Simulation summary

## La6YIn2 [C2/m]
DFT-r2SCAN results
electrons per atom (filled shells, In 5s): 1.2
band centre from the Fermi level (filled shells, In 5s): -5.26 eV
electrons per atom (filled shells, In 5p): 2.2
band centre from the Fermi level (filled shells, In 5p): -1.32 eV

## InScTe3Zn [No. 63]
r2SCAN+rVV10 results
electrons per atom (filled shells, In 5p): 1.1
electrons per atom (filled shells, Te 5s): 1.8
band centre from the valence band top (filled shells, Te 5s): -11.34 eV
electrons per atom (filled shells, Te 5p): 4.7
band centre from the valence band top (filled shells, Te 5p): -2.75 eV

## LaN2Sr2 [No. 166]
r2SCAN+rVV10 results
electrons per atom (filled shells, La 5d): 1.4
band centre from the Fermi level (filled shells, La 5d): -2.14 eV
electrons per atom (filled shells, La 4f): 0.2
band centre from the Fermi level (filled shells, La 4f): -1.62 eV
electrons per atom (filled shells, N 2p): 4.4
band centre from the Fermi level (filled shells, N 2p): -1.77 eV

## SrCa2YbSb2O [I4mm]
r2SCAN+rVV10 results
electrons per atom (filled shells, Sb 5p): 4.6
band centre from the Fermi level (filled shells, Sb 5p): -2.64 eV
electrons per atom (filled shells, O 2p): 5.3
band centre from the Fermi level (filled shells, O 2p): -5.08 eV

## La2PdZn3 [No. 69]
DFT-r2SCAN results
electrons per atom (filled shells, Zn 3d): 9.9
band centre from the Fermi level (filled shells, Zn 3d): -7.39 eV

## B10NiTh2 [No. 55]
DFT-r2SCAN results
electrons per atom (filled shells, Th 6d): 2.2
band centre from the Fermi level (filled shells, Th 6d): -4.56 eV
electrons per atom (filled shells, Th 5f): 0.7
band centre from the Fermi level (filled shells, Th 5f): -2.47 eV
electrons per atom (filled shells, Ni 3d): 8.6
band centre from the Fermi level (filled shells, Ni 3d): -3.12 eV

## CuSn4 [P4/mmm]
DFT-r2SCAN results
electrons per atom (filled shells, Cu 3d): 9.7
band centre from the Fermi level (filled shells, Cu 3d): -3.67 eV
electrons per atom (filled shells, Sn 5s): 1.5
band centre from the Fermi level (filled shells, Sn 5s): -7.14 eV
electrons per atom (filled shells, Sn 5p): 2.5
band centre from the Fermi level (filled shells, Sn 5p): -3.35 eV

## (UO2)2(C2O4)(OH)2·2H2O [P-1]
r2SCAN+rVV10 results
electrons per atom (filled shells, C 2p): 1.8
band centre from the valence band top (filled shells, C 2p): -6.23 eV
electrons per atom (filled shells, O 2p): 4.6
band centre from the valence band top (filled shells, O 2p): -2.88 eV

## MoN2Zr [No. 62]
DFT-r2SCAN results
electrons per atom (filled shells, Zr 4d): 2.3
band centre from the Fermi level (filled shells, Zr 4d): -4.91 eV
electrons per atom (filled shells, Mo 4d): 4.6
band centre from the Fermi level (filled shells, Mo 4d): -4.18 eV
electrons per atom (filled shells, N 2p): 4.1
band centre from the Fermi level (filled shells, N 2p): -5.63 eV

## Pd8In2Sn [C2/m]
DFT-r2SCAN results
electrons per atom (filled shells, Pd 4d): 9.4
band centre from the Fermi level (filled shells, Pd 4d): -2.78 eV
electrons per atom (filled shells, In 5s): 1.1
band centre from the Fermi level (filled shells, In 5s): -6.46 eV
electrons per atom (filled shells, In 5p): 2.0
band centre from the Fermi level (filled shells, In 5p): -3.74 eV

## K4La3ScS8 [R-3m]
r2SCAN+rVV10 results
electrons per atom (filled shells, K 3p): 6.0
band centre from the valence band top (filled shells, K 3p): -12.55 eV
electrons per atom (filled shells, La 5d): 1.8
electrons per atom (filled shells, La 4f): 0.2
band centre from the valence band top (filled shells, La 4f): -0.68 eV
electrons per atom (filled shells, Sc 3d): 1.5

## Sc6Sb2Te3Se [C2/m]
DFT-r2SCAN results
electrons per atom (filled shells, Te 5s): 1.7
band centre from the Fermi level (filled shells, Te 5s): -12.62 eV
electrons per atom (filled shells, Te 5p): 4.7
band centre from the Fermi level (filled shells, Te 5p): -4.24 eV
electrons per atom (filled shells, Se 4p): 4.7
band centre from the Fermi level (filled shells, Se 4p): -5.38 eV

## Ca2NiO6Sb [No. 2]
r2SCAN+U results
electrons per atom (filled shells, Ni 3d): 8.0
band centre from the valence band top (filled shells, Ni 3d): -3.43 eV
electrons per atom (filled shells, Sb 5s): 0.7
band centre from the valence band top (filled shells, Sb 5s): -8.14 eV
electrons per atom (filled shells, Sb 5p): 1.1
band centre from the valence band top (filled shells, Sb 5p): -4.74 eV

## ordered Rb1.5Na0.5ThS3 [No. 12]
r2SCAN+rVV10 results
electrons per atom (filled shells, Rb 4p): 6.0
band centre from the valence band top (filled shells, Rb 4p): -9.69 eV
electrons per atom (filled shells, Th 6d): 2.2
electrons per atom (filled shells, Th 5f): 0.6
band centre from the valence band top (filled shells, Th 5f): -0.51 eV
electrons per atom (filled shells, S 3p): 4.9

## Cl8Fr3Mn2 [No. 12]
r2SCAN+U+rVV10 results
electrons per atom (filled shells, Mn 3d): 5.1
band centre from the Fermi level (filled shells, Mn 3d): -3.09 eV
electrons per atom (filled shells, Cl 3p): 5.6
band centre from the Fermi level (filled shells, Cl 3p): -2.01 eV

## BaSe3Te [No. 11]
r2SCAN+rVV10 results
electrons per atom (filled shells, Ba 5p): 6.0
band centre from the valence band top (filled shells, Ba 5p): -12.56 eV
electrons per atom (filled shells, Te 5s): 1.8
band centre from the valence band top (filled shells, Te 5s): -12.05 eV
electrons per atom (filled shells, Te 5p): 3.4
electrons per atom (filled shells, Se 4p): 4.8

## C13H11N7O3 [No. 13]
r2SCAN+rVV10 results
electrons per atom (filled shells, N 2p): 3.6
band centre from the valence band top (filled shells, N 2p): -4.83 eV

## InY3Zn2 [No. 123]
DFT-r2SCAN results
electrons per atom (filled shells, Y 4d): 2.4
band centre from the Fermi level (filled shells, Y 4d): -1.73 eV
electrons per atom (filled shells, Zn 3d): 9.9
band centre from the Fermi level (filled shells, Zn 3d): -7.17 eV
electrons per atom (filled shells, In 5s): 1.2
band centre from the Fermi level (filled shells, In 5s): -5.71 eV

## Ag2CoCr2S6 [C2/m]
DFT-r2SCAN results
electrons per atom (filled shells, Ag 4d): 9.8
band centre from the Fermi level (filled shells, Ag 4d): -3.74 eV
electrons per atom (filled shells, Co 3d): 7.6
band centre from the Fermi level (filled shells, Co 3d): -1.80 eV
electrons per atom (filled shells, Cr 3d): 4.7
band centre from the Fermi level (filled shells, Cr 3d): -2.52 eV

## CuRbSe3Te [No. 11]
r2SCAN+rVV10 results
electrons per atom (filled shells, Rb 4p): 6.0
band centre from the Fermi level (filled shells, Rb 4p): -11.83 eV
electrons per atom (filled shells, Cu 3d): 9.8
band centre from the Fermi level (filled shells, Cu 3d): -2.20 eV
electrons per atom (filled shells, Te 5s): 2.0
band centre from the Fermi level (filled shells, Te 5s): -12.20 eV

## Mo5RuV6 [No. 71]
DFT-r2SCAN results
electrons per atom (filled shells, V 3d): 3.9
band centre from the Fermi level (filled shells, V 3d): -1.85 eV
electrons per atom (filled shells, Mo 4d): 5.4
band centre from the Fermi level (filled shells, Mo 4d): -2.30 eV
electrons per atom (filled shells, Ru 4d): 7.3
band centre from the Fermi level (filled shells, Ru 4d): -3.02 eV

## AuSn2SrZn [No. 119]
DFT-r2SCAN results
electrons per atom (filled shells, Au 5d): 9.7
band centre from the Fermi level (filled shells, Au 5d): -5.00 eV
electrons per atom (filled shells, Zn 3d): 10
band centre from the Fermi level (filled shells, Zn 3d): -7.74 eV
electrons per atom (filled shells, Sn 5s): 1.6
band centre from the Fermi level (filled shells, Sn 5s): -7.75 eV

## Ba2IO4P [No. 14]
DFT-r2SCAN results
electrons per atom (filled shells, Ba 5p): 5.9
band centre from the valence band top (filled shells, Ba 5p): -10.56 eV
electrons per atom (filled shells, P 3p): 1.0
band centre from the valence band top (filled shells, P 3p): -4.63 eV
electrons per atom (filled shells, O 2p): 5.2
band centre from the valence band top (filled shells, O 2p): -2.35 eV

## BaCuGaSr [No. 160]
r2SCAN+rVV10 results
electrons per atom (filled shells, Ba 5p): 6.0
band centre from the Fermi level (filled shells, Ba 5p): -14.15 eV
electrons per atom (filled shells, Cu 3d): 9.8
band centre from the Fermi level (filled shells, Cu 3d): -3.02 eV
electrons per atom (filled shells, Ga 4s): 1.6
band centre from the Fermi level (filled shells, Ga 4s): -5.98 eV

## C7H9ClN4O2 [No. 2]
r2SCAN+rVV10 results
electrons per atom (filled shells, N 2p): 3.0
band centre from the valence band top (filled shells, N 2p): -4.85 eV
electrons per atom (filled shells, Cl 3p): 5.0
band centre from the valence band top (filled shells, Cl 3p): -3.39 eV

## F3KOV [No. 62]
r2SCAN+U results
electrons per atom (filled shells, K 3p): 6.0
band centre from the valence band top (filled shells, K 3p): -11.95 eV
electrons per atom (filled shells, V 3d): 2.9
band centre from the valence band top (filled shells, V 3d): -3.23 eV
electrons per atom (filled shells, O 2p): 4.6
band centre from the valence band top (filled shells, O 2p): -3.05 eV

## SrRh2O4 [Pnma]
DFT-r2SCAN results
electrons per atom (filled shells, Rh 4d): 7.3
band centre from the valence band top (filled shells, Rh 4d): -2.68 eV
electrons per atom (filled shells, O 2p): 5.0
band centre from the valence band top (filled shells, O 2p): -4.56 eV

## Au5TiZn4 [No. 47]
DFT-r2SCAN results
electrons per atom (filled shells, Ti 3d): 2.9
band centre from the Fermi level (filled shells, Ti 3d): -1.88 eV
electrons per atom (filled shells, Au 5d): 9.7
band centre from the Fermi level (filled shells, Au 5d): -5.14 eV
electrons per atom (filled shells, Zn 3d): 10
band centre from the Fermi level (filled shells, Zn 3d): -7.89 eV

## LaFeGe2O7 [P21/c]
r2SCAN+U results
electrons per atom (filled shells, La 5d): 1.1
band centre from the valence band top (filled shells, La 5d): -2.79 eV
electrons per atom (filled shells, La 4f): 0.2
band centre from the valence band top (filled shells, La 4f): -1.91 eV
electrons per atom (filled shells, Fe 3d): 5.6
band centre from the valence band top (filled shells, Fe 3d): -5.42 eV

## Dion–Jacobson layered perovskite Ba2CsNb3O10
DFT-r2SCAN results
electrons per atom (filled shells, O 2p): 5.0
band centre from the valence band top (filled shells, O 2p): -2.07 eV

## AlEu [No. 59]
DFT-r2SCAN results
electrons per atom (filled shells, Eu 5d): 1.6
band centre from the Fermi level (filled shells, Eu 5d): -1.73 eV
electrons per atom (filled shells, Eu 4f): 6.8
band centre from the Fermi level (filled shells, Eu 4f): -0.43 eV
electrons per atom (filled shells, Al 3p): 2.1
band centre from the Fermi level (filled shells, Al 3p): -2.12 eV

## GeLaRh6Sb3 [No. 187]
DFT-r2SCAN results
electrons per atom (filled shells, Ge 4s): 1.4
band centre from the Fermi level (filled shells, Ge 4s): -9.73 eV
electrons per atom (filled shells, Ge 4p): 2.7
band centre from the Fermi level (filled shells, Ge 4p): -4.39 eV
electrons per atom (filled shells, Sb 5s): 1.5
band centre from the Fermi level (filled shells, Sb 5s): -10.54 eV